First-principles data

monoclinic HfO2 (P21/c), In on Hf's site next to La on Hf's site, charge -1, spin 1/2, about C1 symmetry, nucleus: O with 1 O at 2.12 Å and 3 Hf at 2.16 to 2.18 Å, with the most spin / r2SCAN on HSE06 geometries (remark: this charge is never the stable one) / ¹⁷O C_Q -6.74 MHz / N↑ − N↓ in the atom's Voronoi cell 0.466 electrons
monoclinic zirconia, (F(O)–Cl(O)) defect complex, charge -1, spin 1/2, on the O site with 3 Zr at a mean 2.09 Å and the O site with 3 Zr at a mean 2.09 Å, about C1 symmetry, nucleus: O with 4 Zr at 2.15 to 2.26 Å, 3.81 Å from the atom with the most spin / r2SCAN on HSE06 geometries (remark: this charge is never the stable one) / ¹⁷O C_Q -0.49 MHz / N↑ − N↓ in the atom's Voronoi cell 0.035 electrons
alpha-Al2O3 (R-3c), Ge on Al's site next to La on Al's site, charge +2, spin 1/2, about C1 symmetry, nucleus: O with 4 Al at 1.84 to 1.98 Å, 2.74 Å from the atom with the most spin / r2SCAN on HSE06 geometries / ¹⁷O C_Q 2.03 MHz / N↑ − N↓ in the atom's Voronoi cell 0.032 electrons